DFT results

| crystal | symmetry | case | theory | remark | result |
|---|---|---|---|---|---|
| monoclinic Ba2F5IMn | P21/m, No. 11 | - | DFT-r2SCAN | - | largest atomic moment 4.13 μB; magnetisation 0.00 T; lead of parallel spins over the best other order -13 meV per magnetic atom |
| orthorhombic CaO6PbTc2 | Pmn21, No. 31 | - | DFT-r2SCAN | - | calculated least direct gap 1.44 eV |
| trigonal K2Mn3O9V2 | P-3m1, No. 164 | - | r²SCAN+U | the magnetic order is undecided | net magnetic moment 0.31 μB per atom |
| NaCaPt2In | Imm2 | - | DFT-r2SCAN | - | volume 21.9 Å³ per atom |
| tetragonal Gd4PbSe3 | I4/mmm, No. 139 | - | DFT-r2SCAN | - | formation energy -1.70 eV per atom |
| Li2MnO2 | P-3m1 | - | r²SCAN+rVV10 | - | density 3.72 g/cm³; energy above competing phases 39 meV/atom; cohesive energy 4.44 eV/atom |
| rhombohedral Ba2O9SrY4 | R3, No. 146 | - | DFT-r2SCAN | - | volume 16.8 Å³ per atom |
| Zr2Pt2Pb | P42/mnm | no spin | DFT-r2SCAN | - | volume 19.9 Å³ per atom |
| monoclinic MoO5Se | Cc, No. 9 | - | r²SCAN+U | - | net magnetic moment 0.00 μB per atom |
| tetragonal Al2COTi6 | P4/mnc, No. 128 | - | DFT-r2SCAN | - | volume 14.1 Å³ per atom |
| Hf2TcIr | Fm-3m | - | DFT-r2SCAN | - | density 15.66 g/cm³; cohesive energy 7.45 eV/atom; states at Fermi level 0.15 per eV per atom |
| tetragonal FeTe | P42/mmc, No. 131 | - | DFT-r2SCAN | - | lead of parallel spins over the best other order -103 meV per magnetic atom |
| monoclinic CaHO2V | C2/c, No. 15 | - | DFT-r2SCAN | - | largest atomic moment 1.21 μB; magnetisation 0.00 T; lead of parallel spins over the best other order -136 meV per magnetic atom |
| tetragonal AsFNi2O4 | I41/amd, No. 141 | transition: Néel | r²SCAN+U fit to orders, Monte Carlo | - | Néel temperature by the fit to orders 19 K |
| orthorhombic Ag2CdSe2 | Cmc21, No. 36 | - | r²SCAN+rVV10 | - | net magnetic moment 0.00 μB per atom |
| CuCrSe2 | P3m1 | - | DFT-r2SCAN | - | formation energy -0.54 eV per atom |
| rhombohedral Br6N3P3 | R3m, No. 160 | - | r²SCAN+D4 | - | net magnetic moment 0.00 μB per atom |
| Rb3TaTe4 | P-421c | - | DFT-PBE | - | volume 45.4 Å³ per atom |
| hexagonal CsSbZn | P63/mmc, No. 194 | - | HSE06 with spin-orbit coupling | - | band gap by HSE06 with spin-orbit coupling 0.92 eV; inversion energy by HSE06 (negative if inverted) 0.92 eV |
| monoclinic C2O6Th | C2/c, No. 15 | - | r²SCAN+rVV10 | - | formation energy -2.32 eV per atom |
| triclinic O6RbReSr2 | P-1, No. 2 | - | DFT-r2SCAN | - | formation energy -2.45 eV per atom |
| cubic Ni6O8Se | Fm-3m, No. 225 | - | r²SCAN+U | - | volume 10.0 Å³ per atom |
| cinnabar HgTe | P3121 | - | r²SCAN+D4 | the crystal is unstable | energy given off on taking up O2 2.99 eV per molecule |
| cubic perovskite F3RbV | - | - | r²SCAN+U | - | net magnetic moment 0.00 μB per atom |